Calculated properties

| Compound | Space group | Functional | Result |
|---|---|---|---|
| tetragonal Al8CoLu2 | P4/mmm | LDA | density of electronic states g(E) within roughly 0.4 eV on either side of the Fermi level 0.317 states/eV per atom |
| hexagonal C3GeSn4 | P63mc | PBEsol | density of electronic states g(E) within roughly 0.4 eV on either side of the Fermi level 0.187 states/eV per atom |
| trigonal Re4Se5Te3 | P3m1 | PBE+D3(BJ) | density of electronic states g(E) within roughly 0.4 eV on either side of the Fermi level 0.776 states/eV per atom; spin polarization ratio near the Fermi energy 4.61 %; max. atomic spin moment m_s 0.395 Bohr magnetons |
| hexagonal NTi | P63/mmc | PBE | density of electronic states g(E) within roughly 0.4 eV on either side of the Fermi level 0.459 states/eV per atom |